Calculated properties

formula & space group & system & functional & remark & result \\
\hline
baddeleyite (ZrO2) & - & Au dopant on a Zr site, total magnetic moment 1 μB for q = -2 and 0 μB for q = -3, metastable configuration at q = -2 & HISS + one-dimensional multiphonon theory with HSE06 coupling & it has rearranged away from the named sites; one vibration describes it poorly; the host also self-traps holes; other routes probably dominate; depends on where the coupling is taken; such values missed their lab check badly, and real capture can be far faster & direct multiphonon capture cross-section at 300 K (hole capture at charge -3) 1.2e-21 cm² \\
ordered Hf0.5Zr0.5O2 & Pc & Al dopant on a Zr site, total spin moment of 1 μB in the 0 charge state and 0 μB in the -1 charge state & HSE06 + one-dimensional multiphonon theory & the same atoms are lower as another defect; the host also self-traps holes; from an extrapolated curve; near or past the s-wave limit, so it only shows fast capture; such values missed their lab check badly, and real capture can be far faster & direct multiphonon capture cross-section at 300 K (hole capture at charge -1) 1.4e-13 cm²; direct multiphonon capture cross-section at 150 K (hole capture at charge -1) 2.9e-13 cm²; direct multiphonon capture cross-section at 450 K (hole capture at charge -1) 8.9e-14 cm²; direct multiphonon capture coefficient at 300 K (hole capture at charge -1) 1e-06 cm³/s; activation energy of the capture cross-section near 300 K (hole capture at charge -1) -0.03 eV \\
monoclinic Ga2O3 & - & Ca dopant on a Ga site adjacent to an O vacancy, mean bond lengths 1.91 Å to the 3 Ga neighbours of the O site and 2.00 Å to the 6 O neighbours of the Ga site, net magnetization 0 μB at charge +1 and 1 μB at charge 0 & HISS + one-dimensional multiphonon theory with HSE06 coupling & one charge is never the lowest (negative U); one vibration describes it poorly; from an extrapolated curve; other routes probably dominate; such values missed their lab check badly, and real capture can be far faster & direct multiphonon capture cross-section at 300 K (electron capture at charge +1) 1e-15 cm² \\
InGaZnO4 & P2/m & N dopant on an O site adjacent to a Sn dopant on a Ga site, cation-ordered structure, O site coordinated by 2 Ga + 2 Zn, average distance 2.03 Å, total magnetic moment 1 μB for q = +1 and 0 μB for q = 0, metastable configuration for q = 0 & HSE06 + one-dimensional multiphonon theory & other routes probably dominate; depends on where the coupling is taken; such values missed their lab check badly, and real capture can be far faster & direct multiphonon capture cross-section at 300 K (electron capture at charge +1) 4e-15 cm²; direct multiphonon capture cross-section at 150 K (electron capture at charge +1) 4.4e-15 cm²; direct multiphonon capture cross-section at 450 K (electron capture at charge +1) 3.9e-15 cm²; direct multiphonon capture coefficient at 300 K (electron capture at charge +1) 9.4e-08 cm³/s; activation energy of the capture cross-section near 300 K (electron capture at charge +1) 0.00 eV \\
4H-SiC & P63mc & B on Si's site next to Mg on Si's site, on the quasi-cubic site of Si and the quasi-cubic site of Si, net spin 3 μB at charge 0 and 2 μB at charge -1, in a metastable form at charge -1 & r2SCAN + one-dimensional multiphonon theory with HSE06 coupling & the spin is unsure; from an extrapolated curve; near or past the s-wave limit, so it only shows fast capture; such values missed their lab check badly, and real capture can be far faster & direct multiphonon capture cross-section at 300 K (hole capture at charge -1) 4.6e-14 cm² \\
theta-Al2O3 & - & Si dopant on an Al site, Al sublattice position coordinated by 4 O atoms, mean separation 1.77 Å, total spin magnetization 0 μB (charge state +1), 1 μB (charge state 0) & HISS + one-dimensional multiphonon theory with HSE06 coupling & one charge is never the lowest (negative U); from an extrapolated curve; other routes probably dominate; such values missed their lab check badly, and real capture can be far faster & direct multiphonon capture cross-section at 300 K (electron capture at charge +1) 2.2e-17 cm² \\
diamond cubic Si & - & substitutional Al adjacent to C at an interstitial site, total magnetic moment 1 μB for q = 0 and 0 μB for q = -1, metastable configuration at q = -1 & r2SCAN + one-dimensional multiphonon theory with HSE06 coupling & from an extrapolated curve; other routes probably dominate; such values missed their lab check badly, and real capture can be far faster & direct multiphonon capture cross-section at 300 K (hole capture at charge -1) 1.9e-23 cm² \\
rutile TiO2 & - & Cu dopant on a Ti site, total spin moment of 4 μB in the +1 charge state and 3 μB in the 0 charge state & HSE06 + one-dimensional multiphonon theory & the same atoms are lower as another defect; depends on the cell's size; the host also self-traps holes; from an extrapolated curve; such values missed their lab check badly, and real capture can be far faster & direct multiphonon capture cross-section at 300 K (hole capture at charge 0) 3.2e-16 cm²; direct multiphonon capture cross-section at 150 K (hole capture at charge 0) 4.1e-17 cm²; direct multiphonon capture cross-section at 450 K (hole capture at charge 0) 8.2e-16 cm²; direct multiphonon capture coefficient at 300 K (hole capture at charge 0) 2.3e-09 cm³/s; activation energy of the capture cross-section near 300 K (hole capture at charge 0) 0.07 eV \\